| Compound | Space group | Case | Method | Remark | DOS within ~0.4 eV of EF [states/eV per atom] |
|---|---|---|---|---|---|
| hexagonal Au1 Cu1 Ti1 | P6/mmm, no. 191 | 2 + 2 superlattice | r²SCAN | - | 0.702 |
| orthorhombic Ag1 Li1 Mg1 Y1 | Pmm2, no. 25 | 4 + 4 superlattice | GGA-PBEsol | - | 0.780 |
| tetragonal Ge1 Ti1 Y1 | P4/nmm, no. 129 | - | GGA-PBEsol | - | 1.068 |
| Ag2AsPSe2 | Pmn21 | 2 + 2 superlattice | GGA-PBEsol | doubtful: the average over energy may be far from the value at the Fermi level itself, and can even change the other way | 0.158 |
| orthorhombic Al1 Au2 Ba1 Ga1 | Pmm2, no. 25 | 1 + 1 superlattice | r²SCAN | doubtful: differences from other cells or methods may come from unequal k-meshes, smearings or other settings | 0.514 |
| monoclinic Ir1 Rh1 Si2 | P2_1/m, no. 11 | 1 + 1 superlattice | PBEsol+SOC | - | 0.347 |
| monoclinic Ag1 Au1 Pd1 Se1 | C2/m, no. 12 | 2 + 2 superlattice | TPSS | - | 0.292 |
| hexagonal S1 Se1 Ti2 | P-6m2, no. 187 | 3 + 3 superlattice | r²SCAN | - | 0.297 |
| Co2HfSi2 | I4/mmm | - | r²SCAN | - | 0.481 |
| MoWPt4 | Pmmm | 1 + 1 superlattice | OFR2 | - | 0.561 |
| hexagonal Mo1 N2 Nb1 | P6_3/mmc, no. 194 | - | r²SCAN | - | 0.275 |
| tetragonal Al1 Ni1 Pd1 | P4/mbm, no. 127 | 1 + 1 superlattice | r²SCAN | - | 0.507 |